Simulation summary

transition-state theory on HSE06-D3(BJ)//r2SCAN+rVV10 predicts that the reaction O-H* + HfCl4 → O-HfCl3* + HCl at a full inhibitor layer of benzotriazole (bound by benzotriazole + OH* → C6H4N3* + H2O; 4.2 per nm²), less one molecule per cell, on amorphous HfO2 surface with an OH density of 6.7 nm⁻² (10 Pa gas pressure, 1.19 nm² cell) (remark: not checked against measurements; an unconfirmed saddle; one patch of a glass that a learned potential made; with estimated vibrations) has an Arrhenius E_a of the reaction from the adsorbed state at 250 °C of 0.92 eV, a log10[k(250 °C)/s⁻¹] for the adsorbed precursor state reacting of 4.2 and a log10 of the reactive sticking probability at 250 °C of -4.1.
transition-state theory on rev-vdW-DF2//r2SCAN+rVV10 predicts that the reaction MoO2Cl2 → MoO2Cl* + Cl* on hydroxylated (0001) surface of hexagonal La2O3 with 10.0 OH groups per nm² (10 Pa gas pressure, 1.20 nm² cell) (remark: this method missed its lab check on sticking probabilities; a higher saddle may lie on the way; an unconfirmed saddle; includes a surface proton's move; other bonds change too; the slab has a lower form; the surface has many forms, and lower ones may exist; with estimated vibrations) has an Arrhenius E_a of the reaction from the adsorbed state at 250 °C of 0.15 eV, a log10[k(250 °C)/s⁻¹] for the adsorbed precursor state reacting of 12.0 and a log10 of forward reaction events per site per second at 250 °C, disregarding the reverse reaction of 4.2.
transition-state theory on r2SCAN+rVV10 gives the reaction [C4H9S]* + MoCl5 → Cl* + [C4H9S]MoCl4 at a full inhibitor layer of butanethiol (bound by BuSH → C4H9S* + ½ H2; 6.1 per nm²) on clean W(110) (10 Pa gas pressure, 1.48 nm² cell) (remark: not checked against measurements; each molecule is taken to wait as the bound ion; from a constrained structure, not a true saddle; the adsorbed precursor is ionized, so this holds only at about one per cell; the top may be a constrained point on the way into the layer; with estimated vibrations) an Arrhenius E_a of the reaction from the adsorbed state at 400 °C of 2.69 eV, a log₁₀ of the Arrhenius prefactor for the surface reaction starting from the adsorbed state, in s⁻¹, at 400 °C of 11.8 and a log10[k(400 °C)/s⁻¹] for the adsorbed precursor state reacting of -8.4.
transition-state theory on optB88-vdW//r2SCAN+rVV10 gives the reaction Co(C5H5)* + H2 → CoH(C5H5)* + H* (with that H on an atom that held the fragment) on amorphous Si3N4 with 4.3 NH2 and 4.3 NH per nm², carrying the product of N-H* + CoCp2 → N-Co(C5H5)* + CpH (1.16 nm² cell, gas at 10 Pa) (remark: not checked against measurements; a bond of the adsorbed molecule is much longer than in the gas; includes a rearrangement of the surface; its edge-sharing tetrahedra may be unusually reactive; one patch of a glass that a learned potential made; the precursor's own reaction is doubtful; the reference surface relaxed to a lower form; the slab has a lower form) an Arrhenius E_a of the reaction from the adsorbed state at 250 °C of 0.77 eV, a log10[k(250 °C)/s⁻¹] for the adsorbed precursor state reacting of 5.9 and a log10 of forward reaction events per site per second at 250 °C, disregarding the reverse reaction of -3.0.
transition-state theory on ωB97M-V//r2SCAN+rVV10 predicts that the reaction Ru(EtCp)2 → Ru(EtCp)* + EtCp* (Ru(EtCp)2 = bis(ethylcyclopentadienyl)ruthenium) on a-Al2O3 with 7.2 F/nm² (10 Pa gas pressure, 1.11 nm² cell) (remark: r2SCAN+rVV10 missed its lab check on sticking probabilities; an unconfirmed saddle; crowded by its periodic images; one patch of a glass that a learned potential made; the saddle may be that of another motion; the slab has a lower form; with estimated vibrations) has an Arrhenius E_a of the reaction from the adsorbed state at 250 °C of 3.55 eV, a log10[k(250 °C)/s⁻¹] for the adsorbed precursor state reacting of -21.3, a decadic logarithm of the reverse reaction rate constant, k in s⁻¹, at 250 °C of 8.3 and a log10 of forward reaction events per site per second at 250 °C, disregarding the reverse reaction of -23.3.
transition-state theory on r2SCAN+rVV10 gives the reaction C2H3O2* + H2O → AcOH + OH* at a full inhibitor layer of acetic acid (bound by AcOH → C2H3O2* + ½ H2; 7.2 per nm²) on clean Pt(111) (10 Pa gas pressure, 1.67 nm² cell) (remark: this method missed its lab check on layers' densities and losses; a higher saddle may lie on the way; includes a rearrangement of the surface) an Arrhenius E_a of the reaction from the adsorbed state at 250 °C of 0.76 eV, a log₁₀ of the Arrhenius prefactor for the surface reaction starting from the adsorbed state, in s⁻¹, at 250 °C of 12.1 and a log10[k(250 °C)/s⁻¹] for the adsorbed precursor state reacting of 4.8.
transition-state theory on ωB97M-V//r2SCAN+rVV10 gives the reaction Ru(EtCp)2 → RuC14H17* + H* (Ru(EtCp)2 = bis(ethylcyclopentadienyl)ruthenium) at a full inhibitor layer of aniline (bound by aniline → C6H6N* + H*; 1.4 per nm²), less one molecule per cell, on dried amorphous SiO2, with strained, exposed Si and 1.4 free OH per nm² (1.45 nm² cell, gas at 10 Pa) (remark: not checked against measurements; an unconfirmed saddle; crowded by its periodic images; one patch of a glass that a learned potential made; the slab has a lower form; with estimated vibrations) an Arrhenius E_a of the reaction from the adsorbed state at 250 °C of 0.95 eV and a log10[k(250 °C)/s⁻¹] for the adsorbed precursor state reacting of 1.9.
transition-state theory on r2SCAN+rVV10 gives the reaction Si(OH)(OtBu)3 → C12H27O4Si* + H* (by O-H scission; Si(OH)(OtBu)3 = tris(tert-butoxy)(hydroxy)silane) at a full inhibitor layer of butanethiol (bound by BuSH → C4H9S* + ½ H2; 5.7 per nm²), less one molecule per cell, on clean Ru(0001) (10 Pa gas pressure, 1.57 nm² cell) (remark: not checked against measurements; a structure isn't fully relaxed; a surface atom is drawn up, over an unknown barrier; from a constrained structure, not a true saddle; the inhibitors move aside, over an unknown barrier; with estimated vibrations) an Arrhenius E_a of the reaction from the adsorbed state at 250 °C of 5.97 eV, a log₁₀ of the Arrhenius prefactor for the surface reaction starting from the adsorbed state, in s⁻¹, at 250 °C of 13.5, a log10[k(250 °C)/s⁻¹] for the adsorbed precursor state reacting of -44.1 and a log10 of the reactive sticking probability at 250 °C of -57.8.
transition-state theory on r2SCAN+rVV10 predicts that the reaction SiH2(NEt2)2 → C8H21N2Si* + H* (by C-H scission; SiH2(NEt2)2 = bis(diethylamino)silane) at a full inhibitor layer of aniline (bound by aniline → C6H6N* + ½ H2; 5.4 per nm²) on clean Cu(111) (10 Pa gas pressure, 1.48 nm² cell) (remark: not checked against measurements; a surface atom is drawn up, over an unknown barrier; from a constrained structure, not a true saddle; with estimated vibrations) has an Arrhenius E_a of the reaction from the adsorbed state at 250 °C of 2.70 eV, a log₁₀ of the Arrhenius prefactor for the surface reaction starting from the adsorbed state, in s⁻¹, at 250 °C of 12.2, a log10[k(250 °C)/s⁻¹] for the adsorbed precursor state reacting of -13.7 and a log10 of the reactive sticking probability at 250 °C of -28.6.
transition-state theory on rev-vdW-DF2//r2SCAN+rVV10 gives the reaction Ru(tmm)(CO)3 → Ru(tmm)(CO)2* + CO* (Ru(tmm)(CO)3 = tricarbonyl(trimethylenemethane)ruthenium) at a full inhibitor layer of diethyl disulfide (bound by Et2S2 → 2 C2H5S*; 2.8 per nm²) on clean (100) surface of TiN (10 Pa gas pressure, 1.78 nm² cell) (remark: not checked against measurements; its electronic state is in doubt; with estimated vibrations) an Arrhenius E_a of the reaction from the adsorbed state at 250 °C of 2.43 eV, a log10[k(250 °C)/s⁻¹] for the adsorbed precursor state reacting of -12.1 and a log10 of forward reaction events per site per second at 250 °C, disregarding the reverse reaction of -22.7.
transition-state theory on rev-vdW-DF2//r2SCAN+rVV10 predicts that the reaction Si-H* + MoF6 → Si-F* + MoHF5 on Si0.5Ge0.5(100)-2×1 surface with one hydrogen atom bonded to each end of every dimer (10 Pa gas pressure, 1.22 nm² cell) (remark: this method missed its lab check on sticking probabilities; an electron probably moves on adsorption; one random arrangement of the alloy; the path was followed in a higher electronic state) has an Arrhenius E_a of the reaction from the adsorbed state at 250 °C of 0.93 eV and a log10[k(250 °C)/s⁻¹] for the adsorbed precursor state reacting of 2.1.
transition-state theory on rev-vdW-DF2//r2SCAN+rVV10 gives the reaction AlMe2(OiPr) → AlMe(OiPr)* + Me* (AlMe2(OiPr) = isopropoxodimethylaluminium) on disordered RuO2 on Ru(0001) with an OH density of 3.8 nm⁻² (ruthenium native-oxide model) (10 Pa gas pressure, 1.57 nm² cell) (remark: this method missed its lab check on sticking probabilities; a higher saddle may lie on the way; a lower, reacted state exists; a structure isn't fully relaxed; its electronic state is in doubt; one patch of a glass that a learned potential made; the adsorbed molecule has a nearly broken bond; the reference surface relaxed to a lower form) an Arrhenius E_a of the reaction from the adsorbed state at 250 °C of 0.11 eV, a log10[k(250 °C)/s⁻¹] for the adsorbed precursor state reacting of 11.9 and a log10 of forward reaction events per site per second at 250 °C, disregarding the reverse reaction of 4.3.
transition-state theory on ωB97M-V//r2SCAN+rVV10 predicts that the reaction Mo(CO)6 → Mo(CO)5* + CO on GaN(0001) with 0.75 ML OH + 0.25 ML H2O on the surface Ga atoms (10 Pa gas pressure, 1.05 nm² cell) (remark: r2SCAN+rVV10 missed its lab check on sticking probabilities; the polar slab has an unscreened field; the slab has a lower form) has an Arrhenius E_a of the reaction from the adsorbed state at 250 °C of 1.31 eV, a log10[k(250 °C)/s⁻¹] for the adsorbed precursor state reacting of 0.1, a decadic logarithm of the reverse reaction rate constant, k in s⁻¹, at 250 °C of 5.0 and a log10 of the reactive sticking probability at 250 °C of -13.5.
transition-state theory on optB88-vdW//r2SCAN+rVV10 predicts that the reaction MoO2Cl2 → MoO2Cl* + Cl* at a full inhibitor layer of aniline (bound by aniline → C6H6N* + ½ H2; 3.0 per nm²), less one molecule per cell, on bare Rh(111) (0.99 nm² cell, gas at 10 Pa) (remark: not checked against measurements; its electronic state is in doubt; r2SCAN+rVV10's magnetism here may be an artefact; with estimated vibrations) has an Arrhenius E_a of the reaction from the adsorbed state at 400 °C of 0.94 eV, a log10[k(400 °C)/s⁻¹] for the adsorbed precursor state reacting of 6.2, a decadic logarithm of the reverse reaction rate constant, k in s⁻¹, at 400 °C of 11.7 and a log10 of forward reaction events per site per second at 400 °C, disregarding the reverse reaction of 4.2.
transition-state theory on rev-vdW-DF2//r2SCAN+rVV10 predicts that the reaction HfCp(OMe)3 → C8H13HfO3* + H* (by C-H scission, on the surface's metal atoms; HfCp(OMe)3 = (cyclopentadienyl)trimethoxohafnium) on bare TaN(100) (cubic, distorted) (10 Pa gas pressure, 1.54 nm² cell) (remark: this method missed its lab check on sticking probabilities; a structure isn't fully relaxed; its electronic state is in doubt; the ideal slab's distortion is peculiar to this cell; with estimated vibrations) has an Arrhenius E_a of the reaction from the adsorbed state at 250 °C of 1.14 eV, a log10[k(250 °C)/s⁻¹] for the adsorbed precursor state reacting of 1.8, a decadic logarithm of the reverse reaction rate constant, k in s⁻¹, at 250 °C of -0.1 and a log10 of the reactive sticking probability at 250 °C of 0.0.